Simulation summary

We ran r2SCAN on ordered PbHg2Se1.5S1.5 (P1) and found that its direction-averaged hole mass m_h (harmonic mean) is 1.112 m₀.
We ran PET-OMAD-S+D3(BJ) (machine-learned potential) on HgSe (Pnma) (-2.25% biaxial strain parallel to (100), zero out-of-plane strain) (remark: doubtful: it relaxed to a cell whose proportions differ from the given one's by over 8%) and found that its lowest zone-center optical phonon frequency (negative if imaginary) is 19.77 cm-1.
We ran PBEsol on TiGe3C4 (P3m1) and found that its static dielectric constant κ is 15.
We ran PBEsol on CdSr2O2ClBr (I4mm) and found that its calculated VBM–CBM gap is 0.9 eV.
When Ga3InSc2N6 (Pm) is calculated with r2SCAN, the E_f is -0.7 eV atom⁻¹.
We ran PET-OMat-S (machine-learned potential) on ZrHgAg2Te4 (I-42m) and found that its elastic constant C44 is 8.85 GPa, its Poisson's ratio (Hill) is 0.417, its longitudinal sound velocity v_l (polycrystalline) is 2.746 km s⁻¹, its aggregate shear-wave velocity V_S is 1.034 km s⁻¹ and its Debye temperature (elastic) is 107.0 K.
When TiSc4O8 (C2/m) (+0.75% (010) biaxial strain) is calculated with MACE-MPA-0 (machine-learned potential), the volume per atom is 13 Å³ per atom.
When NaSr2CsCl6 (R3) is calculated with PET-OMAD-S (machine-learned potential), the lowest zone-center optical phonon frequency (negative if imaginary) is 31.78 cm-1.
When TlGaAg2O4 (P-3m1) is calculated with PET-MAD-S 1.6 (machine-learned potential), the lowest zone-center optical phonon frequency (negative if imaginary) is 20.68 cm-1.
When Co3Hf (Pm-3m) is calculated with PBEsol, the elastic constant C12 is 168.1 GPa, the elastic constant C44 is 115.2 GPa, the max. atomic spin moment m_s is 0.994 μ_B, the Poisson's ratio (Hill) is 0.322, the longitudinal sound velocity v_l (polycrystalline) is 5.084 km s⁻¹ and the aggregate shear-wave velocity V_S is 2.606 km s⁻¹.
When L12 Ni3Ge (Pm-3m) (+0.8% uniaxial strain along [111]) is calculated with r²SCAN+rVV10, the density of electronic states g(E) within roughly 0.2 eV on either side of the Fermi level is 0.579 states/eV per atom, the mean magnitude of the group velocity on the Fermi surface is 1.524 10⁵ m/s, the E_strained − E_unstrained is 0.676 meV per atom and the uniaxial tensile stress (negative in compression) is 2.471 GPa.
When Al5Sn (Cmmm) is calculated with SG4, the calculated VBM–CBM gap is 0.0 eV.
We ran revTPSS on Cu2AgIr (P2/m) (remark: doubtful: it includes the strain energy of another functional's geometry) and found that its E_f is 0.2 eV atom⁻¹.
We ran LDA on Ca8BaAs6 (R-3) and found that its calculated smallest direct gap is 1.509 eV.
We ran LAK on ordered Mg0.5Hg0.25Zn0.25S (R3m) (remark: doubtful: it includes the strain energy of another functional's geometry) and found that its E_f is -1.1 eV atom⁻¹.
When Al6Ga2Co (P-62m) is calculated with PBEsol+DMFT, the largest local d moment surviving at long times in the paramagnet is 0.047 μ_B, the maximum equal-time d-shell moment is 1.290 μ_B and the quasiparticle mass enhancement factor m*/m_b is 1.051.